First-principles data

formula  space group  system  functional  surface energy γ [J/m2]
Ti14Ge3N12  P-6m2  (0001) surface  r²SCAN  1.18